DFT-r2SCAN run on tetragonal yttrium copper germanide YCu₃Ge₂ (P4/nmm, #129) finished: formation energy = -0.44 eV per atom
DFT-r2SCAN run on monoclinic ruthenium copper silicide RuCu₃Si₃ (C2/m, #12) finished: magnetic moment = 0.00 μB per atom